{"formula": "Al3CuCo2", "sg": "P4/mmm", "case": "(110) face, film thickness 8.0 Å", "xc": "HSE", "remark": "doubtful: it includes the strain energy of another functional's geometry", "γ_surf [J m⁻²]": 2.04}
{"formula": "NiY6Sb2", "sg": "P-62m", "xc": "GGA-PBEsol", "electron spin polarization in an energy window around E_F [%]": 0.33, "largest atomic spin magnetic moment [μB]": 0.082}
{"formula": "CoPt2O6", "case": "(10-10) film, about 13 Å thick (on the ordered crystal's own axes), with Se for the outermost O", "xc": "HSE03", "calculated energy gap [eV]": 0.00}
{"formula": "Cs2CuBrCl6", "sg": "I4/mmm", "case": "(100) surface, 11.2 Å film", "xc": "GGA-PBEsol", "γ_surf [J m⁻²]": 0.12}